Calculated properties

Compound & Symmetry & Method & Remark & Enthalpy of formation [eV atom⁻¹] \\
\hline
BeCd2S2Te & P3m1 & vdW-DF-cx & - & -0.5 \\
Ga2ZnSe3S & Cm & SCAN+rVV10 & doubtful: it includes the strain energy of another functional's geometry & -0.7 \\